Simulation summary

Compound, Symmetry, Theory, ρ [g/cm^3], Formation energy ΔE_cp relative to the most competing phases [meV per atom], E_coh per atom [eV atom⁻¹], Fermi-level density of states [per eV per atom]
monoclinic Hf5NbN6, No. 12, r2SCAN, 12.89, 43, 7.36, 0.26